Computed values

Formula & Space group & Case & Functional & Remark & Interaction energy of the pair (negative for attraction) [eV] \\
\hline
Y12Pb2As7Sb7 & P-1 & close pair & HSE06 & doubtful: it includes the strain energy of another functional's geometry & 0.003 \\